First-principles data

Formula & Space group & Theory & Remark & Lowest optical phonon at the zone centre (negative if imaginary) [cm⁻¹] \\
\hline
orthorhombic RaAg2SnSe4 & I222 & GGA-PBEsol & - & 25.76 \\
tetragonal CaPt2GaSi & P4/nmm & PET-MAD-S 1.6 (machine-learned potential) & - & 48.53 \\
hexagonal ordered BaAgAs0.5Sb0.5 & P-6m2 & PET-MAD-S 1.6+D3(BJ) (machine-learned potential) & - & 59.27 \\
ScHf3C2S2 & P3m1 & GGA-PBEsol & - & 81.00 \\
Nb2MnSi2 & P4/mbm & MACE-MPA-0 (machine-learned potential) & not the ground state & 86.62 \\
tetragonal MoRh2Al & P4/mmm & MACE-MPA-0 (machine-learned potential) & - & 103.5 \\
monoclinic YBiO4 & C2/c & GGA-PBEsol & - & 99.22 \\
monoclinic CrPd2O6 & C2/m & rVV10 & - & 120.0 \\
cubic TiTaW2 & F-43m & GGA-PBEsol & - & 148.1 \\
monoclinic ScSb3Se4Te2 & Cm & PET-OMat-S+D3(BJ) (machine-learned potential) & - & 41.40 \\
monoclinic SrV3O8 & C2/m & GGA-PBEsol & - & 38.40 \\
tetragonal HfTiCu & P4/nmm & PET-MAD-S 1.6 (machine-learned potential) & - & 82.99 \\
trigonal Co3AgCu2 & P3m1 & EAM (force field) & - & 49.19 \\
Co4PtNi4 & I4/mmm & PET-OMat-S (machine-learned potential) & - & 135.0 \\
BaPdZnSb2 & P4/nmm & PET-MAD-S 1.6 (machine-learned potential) & - & 52.18 \\
HfPt7 & I4/mmm & PET-OMat-S (machine-learned potential) & - & 76.78 \\
tetragonal Fe4Co5 & I4/mmm & EAM (force field) & - & 56.81 \\
hexagonal Ti6CoS2 & P-62m & MACE-MPA-0 (machine-learned potential) & - & 102.5 \\
hexagonal Y3NiGa3Si2 & P-62m & PET-OMat-S (machine-learned potential) & - & 112.6 \\
tetragonal Ir3Ge & I4/mcm & PET-OMat-S (machine-learned potential) & - & 62.95 \\
tetragonal Ti4MnCo5 & P4/mmm & SevenNet-0 (machine-learned potential) & - & 53.06 \\
Cu2Si & P-62m & PET-MAD-S 1.6 (machine-learned potential) & - & 88.76 \\
orthorhombic ordered Ta0.5Nb0.5N & Imm2 & SevenNet-l3i5 (machine-learned potential) & - & 123.9 \\
Y2ZrRh3 & P-3m1 & GGA-PBEsol & - & 79.93 \\
monoclinic Ca8Ga2Si & C2/m & MACE-MPA-0 (machine-learned potential) & - & 40.03 \\
BaMg2AgGa & I4mm & r2SCAN meta-GGA & - & 79.67 \\
hexagonal Ca2Zn3Al & P6_3/mmc & GGA-PBEsol & - & 84.23 \\
tetragonal Ru2AlSi & P4/mmm & PET-OMAD-S (machine-learned potential) & - & 117.9 \\
orthorhombic ordered Hf0.5Ti0.5VO4 & Cmmm & MACE-MPA-0 (machine-learned potential) & - & -107.8 \\
Sr3ZnIn & Cmcm & PET-OMat-S (machine-learned potential) & - & 40.93 \\
SrPd4Si2 & P42/mnm & GGA-PBEsol & - & 83.40 \\
tetragonal Pt4In & I4/m & GGA-PBEsol & - & 87.52 \\